Computed values

compound & case & theory & remark & core-level Pd 3d5/2 binding energy (from the Fermi level, calibrated to one measured line) [eV] & core-level Pd 3d5/2 binding-energy shift (relative to the substrate's own line) [eV] \\
\hline
clean Pd(111) surface & surface Pd atom (bonded to 9 Pd, and to 2 C of the adsorbate; 0.2 Å above the adsorbate-free surface's top heavy atom) beside intact adsorbed hexafluoroacetylacetone (enol), at a coverage of 0.95/nm² & RPBE ΔSCF on r²SCAN+rVV10 geometries & its lab check passed, but had no case like this & 335.84 & 0.76 \\